First-principles data

formula & space group & case & method & calculated widest DOS gap near the Fermi level E$_{F}$ [eV] & calculated E$_{gap}$ (HOMO-LUMO) [eV] & observed \\
\hline
trigonal Se & P3221 & Te substituting for Se, 5.56% Te & HSEsol & 0.828 & 0.828 & undoped Se (P3121): band gap 1.8 eV (0 K) \\